Calculated properties

EuRuAl2 (Cmcm) by DFT-PBE → formation energy -0.44 eV atom⁻¹
NbSe2I2 (#12) by r2SCAN+rVV10 → iodine loss energy referenced to the elemental solid 0.18 eV per I atom, first-stage gravimetric iodine release capacity 50.3 %
MnFe4Si3 (#229) by DFT-r2SCAN → volume per atom 10.4 Å^3/atom
K2LiAlN2 (#72) by DFT-r2SCAN → ρ_calc 2.68 g/cm3, signed distance to the hull of all other phases (positive above) 162 meV per atom, E_coh 3.30 eV atom⁻¹
Na4Fe3O7 (#5) by r2SCAN+U (remark: the magnetic order is undecided) → maximum on-site magnetic moment 3.97 μ_B, magnetic polarization J 0.00 T, absolute value of the spin polarization at EF 0.0 %, energy change from FM to the most stable non-FM ordering -0.9 meV per magnetic atom
Cs2CdBr2Cl2 (#11) by r2SCAN+rVV10 → formation energy -1.80 eV atom⁻¹
RbBi2F7 (#164) by DFT-HSE06 → formation energy -2.47 eV atom⁻¹
NaRu2As2 (#139), spin polarisation off by DFT-r2SCAN → B0 80 GPa